[PBEsol] BeHg3S4 (P-43m) (remark: doubtful): ε(0) = 19.7
[PBEsol] Rb2NaLaF6 (I4/m): electron band mass = 0.51 m_e